formula; case; theory; remark; segregation energy at the most stable site, relative to a substitutional site in bulk CuAl₂ (negative = favorable segregation) [eV]
Al-site Zn at the symmetric tilt grain boundary with (101) boundary plane and [010] tilt axis in θ-CuAl₂; areal solute density 1/0.92 nm⁻²; RPBE; "not checked against measurements; a lower structure of the clean boundary exists"; -0.18